PET-OMat-S (machine-learned potential) gives Ru2Rh2Co3 (R3m) a shear modulus (Hill average) of 121.6 GPa, a Young's modulus (Hill average) of 302.8 GPa, an elastic constant C11 of 406.0 GPa, an elastic constant C12 of 121.9 GPa, an elastic constant C13 of 83.33 GPa and an elastic constant C33 of 397.3 GPa.
PET-OMat-S (machine-learned potential) gives orthorhombic CeCuLaMg4Pt (Amm2) a shear modulus (Hill average) of 27.10 GPa, a Young's modulus (Hill average) of 69.36 GPa, a highest zone-centre vibration of the computed cell of 252.1 cm⁻¹, an energy of mixing from Mg4La2PtCu and Mg4Ce2PtCu in the Amm2 structure of -5.242 meV/atom, a Poisson's ratio (Hill average) of 0.280 and a longitudinal speed of sound in a polycrystal of 3.930 km/s.
PET-OMat-S (machine-learned potential) gives orthorhombic LaPt2ScZr (F222) a shear modulus (Hill average) of 23.38 GPa, a Young's modulus (Hill average) of 65.13 GPa, a Poisson's ratio (Hill average) of 0.393, a longitudinal speed of sound in a polycrystal of 3.749 km/s, a transverse speed of sound in a polycrystal of 1.576 km/s and an elastic Debye temperature of 185.3 K.
MACE-MPA-0+D3(BJ) (machine-learned potential) predicts that trigonal Ca2CdI6 (P-31m) has a shear modulus (Hill average) of 5.86 GPa, a Young's modulus (Hill average) of 15.22 GPa, an elastic constant C11 of 32.66 GPa, an elastic constant C12 of 11.34 GPa, an elastic constant C13 of 6.44 GPa and an elastic constant C33 of 13.19 GPa.
MACE-MPA-0 (machine-learned potential) predicts that tetragonal BaGe4Pd4 (I4/m) has a shear modulus (Hill average) of 14.61 GPa, a Young's modulus (Hill average) of 41.29 GPa, an elastic constant C11 of 108.1 GPa, an elastic constant C12 of 78.10 GPa, an elastic constant C13 of 58.74 GPa and an elastic constant C33 of 106.2 GPa.
MACE-MPA-0 (machine-learned potential) gives Fe2AlSi (P4/mmm) a shear modulus (Hill average) of 129.3 GPa, a Young's modulus (Hill average) of 325.7 GPa, an elastic constant C11 of 367.4 GPa, an elastic constant C12 of 151.5 GPa, an elastic constant C13 of 159.6 GPa and an elastic constant C33 of 356.1 GPa.
PET-OMat-S (machine-learned potential) predicts that Al2TeS (P4/mmm) has a shear modulus (Hill average) of 26.46 GPa, a Young's modulus (Hill average) of 68.92 GPa, an energy of mixing from AlTe and AlS in the Fm-3m structure of 110.0 meV/atom, a Poisson's ratio (Hill average) of 0.302, a longitudinal speed of sound in a polycrystal of 4.792 km/s and a transverse speed of sound in a polycrystal of 2.551 km/s.
DFT-PBEsol predicts that K2LiAgSe2 (P-4m2) has a shear modulus (Hill average) of 15.63 GPa, a Young's modulus (Hill average) of 39.78 GPa, an energy of mixing from KAgSe and KLiSe in the P4/nmm structure of -11.04 meV/atom, a Poisson's ratio (Hill average) of 0.273, a longitudinal speed of sound in a polycrystal of 3.563 km/s and a transverse speed of sound in a polycrystal of 1.991 km/s.
PET-OMat-S (machine-learned potential) gives rhombohedral Cs4CuRbSb2 (R-3m) a shear modulus (Hill average) of 3.27 GPa, a Young's modulus (Hill average) of 9.00 GPa, an elastic constant C11 of 20.77 GPa, an elastic constant C12 of 11.69 GPa, an elastic constant C13 of 3.25 GPa and an elastic constant C33 of 31.25 GPa.
PET-OMat-S (machine-learned potential) gives orthorhombic As2La3S (Immm) a shear modulus (Hill average) of 37.81 GPa, a Young's modulus (Hill average) of 95.91 GPa, a Poisson's ratio (Hill average) of 0.268, a longitudinal speed of sound in a polycrystal of 4.515 km/s, a transverse speed of sound in a polycrystal of 2.541 km/s and an elastic Debye temperature of 276.2 K.
MACE-MPA-0 (machine-learned potential) gives In3GaAl4Sb7As (Pm) a shear modulus (Hill average) of 21.74 GPa, a Young's modulus (Hill average) of 56.43 GPa, a highest zone-centre vibration of the computed cell of 311.3 cm⁻¹, an energy of mixing from In3GaAl4Sb8 and In3GaAl4As8 in the Pm structure of 5.186 meV/atom, a Poisson's ratio (Hill average) of 0.298 and a Vickers hardness (empirical estimate) of 3.283 GPa.
PET-MAD-S 1.6 (machine-learned potential) gives monoclinic BaS6SnSr4 (C2/m) a shear modulus (Hill average) of 32.31 GPa, a Young's modulus (Hill average) of 80.08 GPa, a highest zone-centre vibration of the computed cell of 249.6 cm⁻¹, an energy of mixing from Ba5SnS6 and Sr5SnS6 in the C2/m structure of 7.993 meV/atom, a Poisson's ratio (Hill average) of 0.239 and a longitudinal speed of sound in a polycrystal of 4.891 km/s.
PET-MAD-S 1.6 (machine-learned potential) gives RhPt3Cu12 (P4/mmm) a shear modulus (Hill average) of 69.86 GPa, a Young's modulus (Hill average) of 183.8 GPa, an elastic constant C11 of 220.6 GPa, an elastic constant C12 of 137.9 GPa, an elastic constant C13 of 139.1 GPa and an elastic constant C33 of 218.0 GPa.
PET-MAD-S 1.6 (machine-learned potential) predicts that tetragonal CuMg6Zn (I4/mmm) has a shear modulus (Hill average) of 22.50 GPa, a Young's modulus (Hill average) of 57.72 GPa, an elastic constant C11 of 83.98 GPa, an elastic constant C12 of 15.76 GPa, an elastic constant C13 of 39.70 GPa and an elastic constant C33 of 46.07 GPa.
PET-OMAD-S (machine-learned potential) gives triclinic Ag3AuCu4Pt6 (P1) a shear modulus (Hill average) of 45.76 GPa, a Young's modulus (Hill average) of 126.8 GPa, a highest zone-centre vibration of the computed cell of 211.0 cm⁻¹, an energy of mixing from Pt3Ag2Cu2 and Pt3Au2Cu2 in the C2/m structure of -2.031 meV/atom, a Poisson's ratio (Hill average) of 0.386 and a longitudinal speed of sound in a polycrystal of 3.930 km/s.
MACE-MPA-0+D3(BJ) (machine-learned potential) predicts that tetragonal Na2S4SnZn (I-42m) has a shear modulus (Hill average) of 6.01 GPa, a Young's modulus (Hill average) of 17.19 GPa, an elastic constant C11 of 43.84 GPa, an elastic constant C12 of 40.85 GPa, an elastic constant C13 of 32.81 GPa and an elastic constant C33 of 65.37 GPa.
MACE-MPA-0 (machine-learned potential) predicts that orthorhombic CoRhScSn (Pmmm) has a shear modulus (Hill average) of 50.37 GPa, a Young's modulus (Hill average) of 133.1 GPa, an energy of mixing from ScCo2Sn and ScRh2Sn in the P4/mmm structure of 21.08 meV/atom, a Poisson's ratio (Hill average) of 0.321, a longitudinal speed of sound in a polycrystal of 4.744 km/s and a transverse speed of sound in a polycrystal of 2.436 km/s.
rVV10 gives monoclinic ClSbSe (P21/m) a shear modulus (Hill average) of 11.31 GPa, a Young's modulus (Hill average) of 29.33 GPa and a Poisson's ratio (Hill average) of 0.297.
PET-OMat-S (machine-learned potential) gives hexagonal BiFeSbSc3Ti3 (P-6) a shear modulus (Hill average) of 40.33 GPa, a Young's modulus (Hill average) of 104.9 GPa, a highest zone-centre vibration of the computed cell of 274.8 cm⁻¹, a Poisson's ratio (Hill average) of 0.300, a longitudinal speed of sound in a polycrystal of 4.825 km/s and a transverse speed of sound in a polycrystal of 2.578 km/s.
MACE-MPA-0 (machine-learned potential) predicts that tetragonal PtRuTa2 (I4/mmm) has a shear modulus (Hill average) of 82.32 GPa, a Young's modulus (Hill average) of 222.4 GPa, an elastic constant C11 of 308.4 GPa, an elastic constant C12 of 235.8 GPa, an elastic constant C13 of 189.7 GPa and an elastic constant C33 of 393.9 GPa.
PET-OMat-S (machine-learned potential) predicts that Cs2CaCl2I2 (I4/mmm) has a shear modulus (Hill average) of 6.32 GPa, a Young's modulus (Hill average) of 16.31 GPa, an elastic constant C11 of 31.42 GPa, an elastic constant C12 of 10.37 GPa, an elastic constant C13 of 4.70 GPa and an elastic constant C33 of 19.35 GPa.
DFT-PBEsol gives monoclinic Ag2In2STe3 (C2) a shear modulus (Hill average) of 14.69 GPa, a Young's modulus (Hill average) of 39.95 GPa, a Poisson's ratio (Hill average) of 0.359, a longitudinal speed of sound in a polycrystal of 3.377 km/s, a transverse speed of sound in a polycrystal of 1.582 km/s and an elastic Debye temperature of 169.9 K.
PET-OMat-S (machine-learned potential) predicts that hexagonal Cu2Ti (P63/mmc) has a shear modulus (Hill average) of 48.67 GPa, a Young's modulus (Hill average) of 129.0 GPa, an elastic constant C11 of 195.3 GPa, an elastic constant C12 of 88.65 GPa, an elastic constant C13 of 85.46 GPa and an elastic constant C33 of 197.6 GPa.
PET-OMat-S (machine-learned potential) gives HfZr7Fe2Ni2As4 (Cm) a shear modulus (Hill average) of 65.74 GPa, a Young's modulus (Hill average) of 169.5 GPa, a highest zone-centre vibration of the computed cell of 265.8 cm⁻¹, an energy of mixing from Zr4FeNiAs2 and Hf4FeNiAs2 in the Pm structure of -2.384 meV/atom, a Poisson's ratio (Hill average) of 0.289 and a longitudinal speed of sound in a polycrystal of 5.309 km/s.
Stillinger-Weber (force field) predicts that orthorhombic Hg3STe2 (Cmc21) has a shear modulus (Hill average) of 16.02 GPa, a Young's modulus (Hill average) of 43.30 GPa, a Poisson's ratio (Hill average) of 0.351, a longitudinal speed of sound in a polycrystal of 2.943 km/s, a transverse speed of sound in a polycrystal of 1.410 km/s and an elastic Debye temperature of 151.0 K.
PET-OMat-S (machine-learned potential) gives VTaNbC3 (P3m1) a shear modulus (Hill average) of 177.3 GPa, a Young's modulus (Hill average) of 442.3 GPa, an elastic constant C11 of 519.3 GPa, an elastic constant C12 of 171.7 GPa, an elastic constant C13 of 188.7 GPa and an elastic constant C33 of 488.3 GPa.
MACE-MPA-0+D3(BJ) (machine-learned potential) gives cubic Br6CsRbSn (F-43m) a shear modulus (Hill average) of 6.78 GPa, a Young's modulus (Hill average) of 16.96 GPa, a highest zone-centre vibration of the computed cell of 206.7 cm⁻¹, an energy of mixing from Rb2SnBr6 and Cs2SnBr6 in the Fm-3m structure of 1.076 meV/atom, a Poisson's ratio (Hill average) of 0.251 and a longitudinal speed of sound in a polycrystal of 2.167 km/s.
PET-OMat-S+D3(BJ) (machine-learned potential) predicts that monoclinic BiCuSe3Sr (P21/m) has a shear modulus (Hill average) of 23.76 GPa, a Young's modulus (Hill average) of 60.80 GPa, a Poisson's ratio (Hill average) of 0.280, a longitudinal speed of sound in a polycrystal of 3.471 km/s, a transverse speed of sound in a polycrystal of 1.920 km/s and an elastic Debye temperature of 216.0 K.
SevenNet-l3i5 (machine-learned potential) predicts that orthorhombic AlBi4GaIn4P2 (C222) has a shear modulus (Hill average) of 13.49 GPa, a Young's modulus (Hill average) of 36.55 GPa, a highest zone-centre vibration of the computed cell of 299.4 cm⁻¹, an energy of mixing from In2GaPBi2 and In2AlPBi2 in the I-4m2 structure of 0.920 meV/atom, a Poisson's ratio (Hill average) of 0.355 and a longitudinal speed of sound in a polycrystal of 3.152 km/s.
PET-OMat-S (machine-learned potential) gives V2Nb2C3Si (P3m1) a shear modulus (Hill average) of 141.4 GPa, a Young's modulus (Hill average) of 351.9 GPa, an elastic constant C11 of 397.9 GPa, an elastic constant C12 of 130.4 GPa, an elastic constant C13 of 154.1 GPa and an elastic constant C33 of 388.6 GPa.
MACE-MPA-0 (machine-learned potential) gives MnFe2PdNi2 (P4mm) a shear modulus (Hill average) of 60.45 GPa, a Young's modulus (Hill average) of 158.2 GPa, an elastic constant C11 of 215.7 GPa, an elastic constant C12 of 47.05 GPa, an elastic constant C13 of 141.5 GPa and an elastic constant C33 of 220.4 GPa.
SevenNet-0 (machine-learned potential) gives HfSn2GeO8 (Immm) a shear modulus (Hill average) of 83.55 GPa, a Young's modulus (Hill average) of 216.7 GPa, a Poisson's ratio (Hill average) of 0.297, a longitudinal speed of sound in a polycrystal of 6.365 km/s, a transverse speed of sound in a polycrystal of 3.423 km/s and an elastic Debye temperature of 497.5 K.